## wurtzite ZnO (P63mc), Ag on Zn's site next to N on O's site, charge +1, spin 1/2, about Cs symmetry, nucleus: Zn with 3 O at 1.94 to 1.96 Å, 3.09 Å from the atom with the most spin, mean of 2 alike
r2SCAN on HSE06 geometries results
remark: this charge is never the stable one; the ground state is unsure
eQV_zz/h (⁶⁷Zn): 28.1 MHz
Voronoi atomic spin population ρ: -0.049 electrons